Calculated properties

DFT (r2SCAN) run on tetragonal BeHgSe2 (I-42d), (102) face, Se termination above Hg2Be2Se2 finished: outer atoms move out from slab middle (Se) = 0.14 Å
r²SCAN+rVV10 run on orthorhombic ZnK2Cl4 (Pna2_1), (010) face, K termination above 2 Cl finished: outer atoms move out from slab middle (K) = -0.20 Å
DFT (r2SCAN) run on LiNbO3-type ZnGeO3 (R3c), (11-20) face, O termination above O and O finished: outer atoms move out from slab middle (O) = -0.08 Å
DFT (r2SCAN) run on orthorhombic Ag4La3Si4 (Immm), (100) face, Ag4La3Si4 termination above Ag4La3Si4 finished: outer atoms move out from slab middle (La) = -0.16 Å
DFT (r2SCAN) run on tetragonal Pd2CeAs2 (I4/mmm), (001) face, a half-occupied layer of Pd termination above As finished: outer atoms move out from slab middle (Pd) = -0.67 Å
DFT (r2SCAN) run on tetragonal V5As4 (I4/m), (100) face, As termination above V finished: outer atoms move out from slab middle (As) = 0.06 Å
r²SCAN+rVV10 run on monoclinic NbMnS5 (P2_1/m), (201) face, a half-occupied layer of S termination above 2 S, a half-occupied layer of S and S finished: outer atoms move out from slab middle (S) = 0.05 Å
DFT (r2SCAN) run on orthorhombic Al2La2Ge (Cmcm), (010) face, La termination above Ge finished: outer atoms move out from slab middle (La) = -0.13 Å
r²SCAN+rVV10 run on NH4AsO2 (P21/c), (10-2) surface, ending in H over N finished: outer atoms move out from slab middle (H) = -0.07 Å
DFT (r2SCAN) run on Heusler ScPd2Sn (Fm-3m), (100) surface, ending in half a plane of Pd over ScSn finished: outer atoms move out from slab middle (Pd) = -0.29 Å
r²SCAN+rVV10 run on HgSn3SbP (P21/m), (001) surface, ending in Sb over 2 Sn finished: outer atoms move out from slab middle (Sb) = 0.15 Å
r²SCAN+rVV10 run on triclinic C12H8Hg2I4N6 (P-1), (100) face, I termination above H, CH, CH, C, N and Hg finished: outer atoms move out from slab middle (I) = 0.06 Å
r²SCAN+rVV10 run on cubic BaS (Pm-3m), (110) face, BaS termination above BaS finished: outer atoms move out from slab middle (S) = -0.03 Å, outer atoms move out from slab middle (Ba) = -0.07 Å
DFT (r2SCAN) run on eta-AuSn4 (Ccce), (110) surface, ending in Sn over Sn finished: outer atoms move out from slab middle (Sn) = -0.39 Å
DFT (r2SCAN) run on tetragonal SnMnCa (P4/nmm), (101) face, Sn termination above Mn finished: outer atoms move out from slab middle (Sn) = -0.08 Å
r²SCAN+rVV10 run on LaYTe3 (Cmcm), (011) surface, ending in Te over Te and Te finished: outer atoms move out from slab middle (Te) = -0.09 Å
DFT (r2SCAN) run on L21 AlTaCo2, (100) face, a half-occupied layer of Co termination above TaAl finished: outer atoms move out from slab middle (Co) = -0.20 Å
r²SCAN+rVV10 run on tetragonal BiMgBaF (P4/nmm), (102) face, MgF termination above Bi finished: outer atoms move out from slab middle (Mg) = -0.15 Å, outer atoms move out from slab middle (F) = -0.17 Å
DFT (r2SCAN) run on MnIrSi (Pnma), (100) surface, ending in Mn over Ir finished: outer atoms move out from slab middle (Mn) = -0.28 Å
DFT (r2SCAN) run on D023-ZrGa3 (I4/mmm), (114) surface, ending in ZrGa3 over ZrGa3 finished: outer atoms move out from slab middle (Zr) = -0.09 Å
r²SCAN+rVV10 run on monoclinic AuSbTe (C2/c), (110) face, AuTe termination above Sb finished: outer atoms move out from slab middle (Au) = -0.44 Å, outer atoms move out from slab middle (Te) = 0.16 Å
DFT (r2SCAN) run on tetragonal AlGaTeO6 (P4_2nm), (100) face, 3 O termination above GaAlTe finished: outer atoms move out from slab middle (O) = 0.12 Å
DFT (r2SCAN) run on rhombohedral TlBe2BO3F2 (R32), (10-14) face, O termination above Be finished: outer atoms move out from slab middle (O) = -0.49 Å
DFT (r2SCAN) run on α-ZnP2O6 (C2/c), (010) face, 2 O termination above Zn finished: outer atoms move out from slab middle (O) = 0.14 Å